Q: What does DFT (r2SCAN) give for AuRb$_{2}$Cl (space group P4/mmm, #123)?
A: The calculated bandgap is 1.80 eV.

Task: estimate the r2SCAN+rVV10 result for Zn$_{2}$SeCl$_{2}$ (space group C2/m, #12).
Answer: calculated bandgap 1.04 eV

Q: What does DFT (PBEsol) give for CdZnHgMgTe$_{4}$ (space group Cm, #8) (biaxial ε$_{∥}$ = -1%, (010) plane)?
A: The lowest zone-center optical phonon frequency (negative if imaginary) is 23.25 cm⁻¹.

Task: estimate the DFT (PBEsol) result for B$_{5}$N$_{3}$PAs (space group Imm2, #44) (remark: doubtful: the gap is so narrow that the bands may be inverted).
Answer: conduction-band effective mass 0.25 m0

Q: What does rVV10 give for CdAgI$_{3}$ (space group C2/m, #12)?
A: The calculated direct gap E$_{g}$,dir is 1.394 eV.

Task: estimate the DFT (PBEsol) result for TlAgTe (space group P$\bar{6}$m2, #187) (remark: without LO-TO splitting).
Answer: highest-frequency Γ mode without LO–TO splitting 156 cm⁻¹

Task: estimate the optB88-vdW result for tetragonal zirconium iridium bismuth antimonide Zr2Ir2BiSb (space group P-4m2).
Answer: directional harmonic mean hole mass ⟨1/m$_{h}$*⟩⁻¹ 0.245 m0

Q: What does vdW-DF3-opt1 give for TiPt2SSe5 (space group P3m1)?
A: The density of electronic states g(E) within roughly 0.2 eV on either side of the Fermi level is 0.231 states/eV per atom.

Task: estimate the optB86b-vdW result for Al$_{4}$InP$_{4}$N (space group R3m, #160).
Answer: calculated bandgap 0.00 eV

Q: What does r2SCAN+rVV10 give for PbB2SnO6 (space group R-3)?
A: The E$_{form}$ is -2.20 eV/atom.

Task: estimate the r2SCAN+D3(BJ)-ATM result for Rb$_{2}$GeF$_{2}$Cl$_{4}$ (space group I4/mmm, #139).
Answer: conduction-band effective mass 0.68 m0

Task: estimate the DFT (PBEsol) result for Cd$_{3}$Mg$_{2}$S$_{3}$Te$_{2}$ (space group R3m, #160) ([11$\bar{2}$0] axis strained uniaxially by -1.6%).
Answer: E$_{strain}$ 1.022 meV per atom and uniaxial tensile stress (negative in compression) -0.747 GPa

Q: What does AM05 give for NiZrF6 (space group Fm-3m) (-1.5% biaxial strain in the (001) plane)?
A: The magnetization M is 0.25 μ_B/atom.

Task: estimate the BEEF-vdW result for Sn$_{4}$NiCu (space group R$\bar{3}$m, #166).
Answer: E$_{form}$ -0.05 eV/atom

Task: estimate the DFT (r2SCAN) result for AgSr$_{2}$ (space group I4/mcm, #140).
Answer: crystal density 4.099 g/cm^3, mean nearest-neighbour distance 3.430 Å, lattice constant a 7.910 Å, unit-cell edge length c 7.331 Å and mean distance d$_{avg}$ of the 4 nearest atoms from the Sr site 3.430 Å

Q: What does DFT (r2SCAN) give for NiMnTaTi (space group F$\bar{4}$3m, #216) ((001) biaxial strain, ε$_{∥}$ = +1%, ε$_{⊥}$ = 0)?
A: The mean nearest-neighbour distance is 2.627 Å, the d$_{min}$(Ti–first shell) is 2.627 Å and the longest Ti bond length in the first coordination shell is 2.627 Å.

Task: estimate the DFT (r2SCAN) result for 2H-AlP (biaxial ε$_{∥}$ = +0.8%, (0001) plane).
Answer: calculated direct gap E$_{g}$,dir 2.791 eV
Measurements on unstrained AlP (zincblende, F-43m) find a smallest direct gap of 3.62 eV (300 K, excitonic gap, photoluminescence).

Q: What does rVV10 give for HfTe$_{2}$ (space group P6$_{3}$mc, #186) (6 GPa)?
A: The lowest zone-center optical phonon frequency (negative if imaginary) is 29.22 cm⁻¹.

Task: estimate the SCAN result for NiAuCo (space group I4mm, #107) (remark: doubtful: it includes the strain energy of another functional's geometry).
Answer: E$_{form}$ 0.07 eV/atom

Q: What does DFT (r2SCAN) give for InPd$_{9}$Sb$_{2}$ (space group P$\bar{3}$m1, #164) (+4.5% shear, axes [0001] and [1$\bar{1}$00])?
A: The mean nearest-neighbour distance is 2.798 Å, the d$_{min}$(Sb–first shell) is 2.786 Å and the longest Sb bond length in the first coordination shell is 2.951 Å.

Q: What does GFN1-xTB (tight binding) give for PtS (space group P4$_{2}$/m, #84) ([110] axis strained uniaxially by -3%) (remark: without LO-TO splitting)?
A: The highest-frequency Γ mode without LO–TO splitting is 373 cm⁻¹.

Q: What does DFT (PBEsol) give for Zn$_{3}$Mg$_{2}$STe$_{4}$ (space group R3m, #160) (remark: without LO-TO splitting)?
A: The highest-frequency Γ mode without LO–TO splitting is 313 cm⁻¹.

Q: What does DFT (PBEsol) give for PdFe$_{2}$NbTi$_{2}$ (space group I4/mmm, #139)?
A: The density of electronic states g(E) within roughly 0.4 eV on either side of the Fermi level is 0.794 states/eV per atom, the isotropic shear modulus μ (Hill approximation) is 80.81 GPa, the Young's modulus (Voigt–Reuss–Hill average) is 214.1 GPa, the maximum zone-centre phonon frequency ω$_{max}$ of the modelled cell is 335.6 cm⁻¹, the formation energy referenced to the P4/mmm phases of Ti$_{3}$Fe$_{2}$Pd and Nb$_{3}$Fe$_{2}$Pd is -9.799 meV per atom and the ν$_{H}$ is 0.324.

Task: estimate the WC result for Ag$_{2}$IrMg$_{6}$ (space group P$\bar{3}$m1, #164) (at the lattice parameters of Mg$_{6}$IrRh$_{2}$).
Answer: density of electronic states g(E) within roughly 0.2 eV on either side of the Fermi level 0.348 states/eV per atom